Simulation summary

At the r2SCAN level, a Ga atom (bonded to 4 O; 3.44 Å from the defect) at an O vacancy holding one H (charge -1; as H on metal; the missing O was bonded to 4 In; nearest metals In at 1.8 Å, In at 2.1 Å, In at 2.5 Å, In at 2.5 Å and Ga at 3.4 Å) in amorphous In-Ga-Zn oxide (In:Ga:Zn = 4:1:1) (remark: such values missed their lab check; a learned potential made the glass; it may ionize in a larger cell; metals trap two of the electrons, and in HSE06 such forms are almost never as stable as charge +1) shows a quadrupole coupling C_Q of ⁷¹Ga of 10.8 MHz and a field-gradient asymmetry η of 0.52.
According to HSE06 on r2SCAN geometries, a Ga atom (bonded to 5 O; 3.07 Å from the defect) at interstitial H (charge +1; as a hydroxyl; nearest metals Ga at 2.4 Å, Ga at 2.4 Å, Ga at 2.8 Å, Ga at 3.0 Å and Ga at 3.1 Å) in amorphous oxide of Ga and Zn in the atomic ratio 5:1 (remark: such values missed their lab check; a learned potential made the glass) has a quadrupole coupling C_Q of ⁷¹Ga of 9.0 MHz.
At the LAK on r2SCAN geometries level, a Ga atom (bonded to 4 O at 1.82 to 1.89 Å) in amorphous In-Ga-Zn oxide (In:Ga:Zn = 2:3:1) (defect-free, quenched sample 3) (remark: such values missed their lab check; a learned potential made the glass) shows a quadrupole coupling C_Q of ⁷¹Ga of 16.5 MHz.
According to LAK on r2SCAN geometries, a Ga atom (bonded to 5 O at 1.86 to 2.14 Å) in amorphous oxide of In and Ga in the atomic ratio 1:2 (defect-free, melt-quenched sample 5) (remark: such values missed their lab check; a learned potential made the glass; the sign means little, as η is near 1) has a quadrupole coupling C_Q of ⁷¹Ga of 21.0 MHz.